{"formula": "HfTiZr2O8", "sg": "P-1", "xc": "DFT (PBEsol)", "remark": "doubtful: it includes the strain energy of another functional's geometry", "energy of mixing from HfZrO4 and TiZrO4 in the P21/c structure [meV/atom]": 8.733}